Computed values

Si-I, substitutional Al neighboring substitutional Pt, charge 0, spin 1/2, about C1 symmetry, nucleus: Si with 4 Si at 2.35 to 2.36 Å, 3.78 Å from the atom with the most spin
functional: DFT-HSE06
remark: the isotropic part lacks core polarization
²⁹Si principal hyperfine coupling constant (smallest in magnitude): -12.4 MHz
middle principal silicon-29 HFC value by magnitude: -12.8 MHz
largest-magnitude principal value of the ²⁹Si hyperfine tensor: -23.2 MHz

3C-SiC (F-43m), vacancy of C next to a vacancy of Si, 3C polytype, charge +1, spin 3/2, about C3v symmetry, nucleus: Si with 4 C at 1.85 to 1.89 Å, 1.85 Å from the atom with the most spin, mean of 3 alike
functional: DFT-HSE06
remark: a state with opposed spins is lower; not HSE06's ground state; the isotropic part lacks core polarization
²⁹Si principal hyperfine coupling constant (smallest in magnitude): 10.9 MHz
middle principal silicon-29 HFC value by magnitude: 10.9 MHz
largest-magnitude principal value of the ²⁹Si hyperfine tensor: 11.2 MHz